First-principles data

Q: What does DFT-PBEsol give for wurtzite CaO in which 4 Ca atoms are replaced by Zn, in 16 formula units (one special quasirandom structure, stress-free) (remark: not checked against measurements; the wurtzite cell's phonons weren't tested)?
A: The ΔE vs. the rock-salt structure is 90.8 meV per formula unit.